Simulation summary

* CH2CHCCH adsorbed on the Al/Ir termination of IrAl(110): detailed balance with unit sticking on optB88-vdW//rev-vdW-DF2 (remark: the same calculation in rev-vdW-DF2 missed its lab check on binding energies) log₁₀ of the desorption rate coefficient in s⁻¹ at 200 °C -8.5, log₁₀ of the desorption rate coefficient in s⁻¹ at 300 °C -3.7, log₁₀ of the desorption rate coefficient in s⁻¹ at 400 °C -0.3
* CH3CCH/Ru(10-11) adsorption system: detailed balance with unit sticking on rev-vdW-DF2 (remark: this method missed its lab check on binding energies) log₁₀ of the desorption rate coefficient in s⁻¹ at 200 °C -17.6, log₁₀ of the desorption rate coefficient in s⁻¹ at 300 °C -11.5, log₁₀ of the desorption rate coefficient in s⁻¹ at 400 °C -7.3
* MoO2Br adsorbed on Mo(321): detailed balance with unit sticking on rev-vdW-DF2 (remark: this method missed its lab check on binding energies; some starts fell apart, so it may be short-lived) log₁₀ of the desorption rate coefficient in s⁻¹ at 200 °C -53.3, log₁₀ of the desorption rate coefficient in s⁻¹ at 300 °C -40.7, log₁₀ of the desorption rate coefficient in s⁻¹ at 400 °C -31.9
* SiH3N(C(CH3)(NCH3))(CH3) adsorbed on a silicon-terminated CoSi2(111) slab: detailed balance with unit sticking on rev-vdW-DF2 (remark: this method missed its lab check on binding energies) log₁₀ of the desorption rate coefficient in s⁻¹ at 200 °C 8.4, log₁₀ of the desorption rate coefficient in s⁻¹ at 300 °C 10.2, log₁₀ of the desorption rate coefficient in s⁻¹ at 400 °C 11.5
* SiCl2 adsorbed on Si-terminated tetragonal MoSi2(112): detailed balance with unit sticking on rev-vdW-DF2 (remark: this method missed its lab check on binding energies) log₁₀ of the desorption rate coefficient in s⁻¹ at 200 °C -4.7, log₁₀ of the desorption rate coefficient in s⁻¹ at 300 °C -1.0, log₁₀ of the desorption rate coefficient in s⁻¹ at 400 °C 1.7
* CH3NC(CH3)NCH2 adsorbed on the Al/Rh termination of RhAl(110): detailed balance with unit sticking on optB88-vdW//rev-vdW-DF2 (remark: the same calculation in rev-vdW-DF2 missed its lab check on binding energies) log₁₀ of the desorption rate coefficient in s⁻¹ at 200 °C -7.7, log₁₀ of the desorption rate coefficient in s⁻¹ at 300 °C -3.0, log₁₀ of the desorption rate coefficient in s⁻¹ at 400 °C 0.2
* Al(C2H5)2I adspecies on the Al termination of CuAl2(001) (theta phase): detailed balance with unit sticking on rev-vdW-DF2 (remark: this method missed its lab check on binding energies) log₁₀ of the desorption rate coefficient in s⁻¹ at 200 °C 1.6, log₁₀ of the desorption rate coefficient in s⁻¹ at 300 °C 4.4, log₁₀ of the desorption rate coefficient in s⁻¹ at 400 °C 6.3
* atomic F adsorbed on Si/Ti-terminated C54-TiSi2(131) (axes a < b < c): detailed balance with unit sticking on optB88-vdW//rev-vdW-DF2 (remark: the same calculation in rev-vdW-DF2 missed its lab check on binding energies) log₁₀ of the desorption rate coefficient in s⁻¹ at 200 °C -47.9, log₁₀ of the desorption rate coefficient in s⁻¹ at 300 °C -37.0, log₁₀ of the desorption rate coefficient in s⁻¹ at 400 °C -29.4
* CH3CH(CH3)NH2–NiSi(010) adsorption system (nickel/silicon surface termination, Miller indices in the b < a < c setting): detailed balance with unit sticking on optB88-vdW//rev-vdW-DF2 (remark: the same calculation in rev-vdW-DF2 missed its lab check on binding energies) log₁₀ of the desorption rate coefficient in s⁻¹ at 200 °C 1.5, log₁₀ of the desorption rate coefficient in s⁻¹ at 300 °C 4.2, log₁₀ of the desorption rate coefficient in s⁻¹ at 400 °C 6.0
* Hhfac adsorbed on Ir(211), Hhfac: hexafluoroacetylacetone (enol): detailed balance with unit sticking on r2SCAN+rVV10//rev-vdW-DF2 (remark: the same calculation in rev-vdW-DF2 missed its lab check on binding energies) log₁₀ of the desorption rate coefficient in s⁻¹ at 200 °C -12.9, log₁₀ of the desorption rate coefficient in s⁻¹ at 300 °C -7.3, log₁₀ of the desorption rate coefficient in s⁻¹ at 400 °C -3.5
* Al(CH3CH(CH2)CH3)Br2 adsorbed at the (110) face of Al3Ta with Al termination: detailed balance with unit sticking on rev-vdW-DF2 (remark: this method missed its lab check on binding energies) log₁₀ of the desorption rate coefficient in s⁻¹ at 200 °C -4.8, log₁₀ of the desorption rate coefficient in s⁻¹ at 300 °C -0.8, log₁₀ of the desorption rate coefficient in s⁻¹ at 400 °C 1.9
* surface-bound MoO2Cl on silicon-terminated Mo3Si(110): detailed balance with unit sticking on optB88-vdW//rev-vdW-DF2 (remark: the same calculation in rev-vdW-DF2 missed its lab check on binding energies) log₁₀ of the desorption rate coefficient in s⁻¹ at 200 °C -25.7, log₁₀ of the desorption rate coefficient in s⁻¹ at 300 °C -18.0, log₁₀ of the desorption rate coefficient in s⁻¹ at 400 °C -12.6